compound & symmetry & system & theory & remark & result \\
\hline
Cu at the Σ19 (331) symmetric tilt boundary about the [1-10] axis in fcc Al & - & one solute per 0.87 nm² of boundary area & r2SCAN & not checked against measurements & free-surface segregation energy from a substitutional site in bulk Al (negative if bound) (solute left where the cleavage finds it) 0.21 eV \\
Si(110) with a single hydrogen atom chemisorbed on each first-layer silicon atom & - & etch step (*Si)(*SiH)2SiH + H2O2(g) → (*Si)(*SiH)2Si(OH) + H2O(g) (H2O2 replacing H), 1.25 nm² supercell & rev-vdW-DF2//r2SCAN+rVV10 & not checked against measurements & adsorption energy before reaction (negative if bound) -0.19 eV; reaction energy (from the separated reactants to the separated products) -4.04 eV \\
ferroelectric orthorhombic HfO2 & - & Y_Hf-V_O associate, charge +2, spin 1/2, on the O site with 3 Hf at a mean 2.10 Å, about C1 symmetry, nucleus: Hf with 7 O at 2.08 to 2.23 Å, 2.11 Å from the atom with the most spin & PBEsol on HSE06 geometries & the electron may be partly the host's own & net spin on the atom (in its Voronoi cell) -0.005 electrons \\
amorphous In-Ga oxide (In:Ga = 1:2) & - & In atom (neighbours O at 2.04, 2.12, 2.15 and 2.30 Å; H at 1.81 Å; nearest metal Ga at 3.25 Å; 1.81 Å from the defect) at interstitial H (charge -1; as H on metal; nearest metals In at 1.8 Å, In at 1.9 Å, Ga at 2.6 Å, Ga at 3.0 Å and Ga at 3.1 Å) & r2SCAN & such values missed their lab check, which had only other elements; a learned potential made the glass; usually not the lowest form at this charge; includes a lasting rearrangement of the glass & quadrupole coupling C_Q of ¹¹⁵In -303 MHz; field-gradient asymmetry η 0.51 \\
interstitial H near the interface of Al2O3 on Si(001) & - & 0.8 Å into the amorphous Al2O3 from interface 2, the lower (001) face of Si against Al2O3, bonded to 1 O at charge +1, bonded to 1 Si at charge -1, Fermi level at the VBM of Si, against H2 molecules & HSE06 & one site in one model; not checked against measurements & formation energy (charge +1) 0.06 eV \\
molybdenum nitride (MoN) & Pnma, #62 & vacancy-assisted Rh migration, Mo-site substitution plus Mo vacancy, b < c < a cell convention & r2SCAN & - & Bader charge of Rh (at the transition state) 0.59 e; magnetic moment of Rh (at the transition state) 0 μB; relaxation volume (at the transition state) -0.6 Å³; shortest Rh-N distance (at the transition state) 2.10 Å; shortest Rh-Mo distance (at the transition state) 2.63 Å \\
hydroxylated wurtzite ZnO(0001), with 5.6 bridging OH per nm² & - & surface Zn atom (bonded to 4 O; 1.4 Å below the adsorbate-free surface's top heavy atom) beside intact adsorbed ZnEt2, coverage 0.92 per nm² & PBEsol ΔSCF on r2SCAN+rVV10 geometries & its lab check passed, but had no case like this; the slab has an unscreened polarization field; the slab's own field lowers the top's lines by roughly 0.2 eV against the substrate's; its calibration, in a metal, may not carry over; at best metastable, as a reacted form is lower; a bond of the surface opens & core-level Zn 2p3/2 binding energy (from the vacuum level of the adsorbate-free surface, calibrated to one measured line) 1024.51 eV \\
dissociation RhCl(CO)* → RhCl* + CO* on the Si-terminated RhSi(011) surface (MnP structure, axis setting b < a < c) precovered with 15.2 Si atoms per nm² & - & 1.58 nm² surface supercell & r2SCAN+rVV10//rev-vdW-DF2 & the same calculation in rev-vdW-DF2 missed its lab check on clean surfaces' barriers; an adsorbed state may be short-lived; the barrier may be too high, as the path starts above the reactants' lowest state & activation barrier from the adsorbed reactant 1.19 eV \\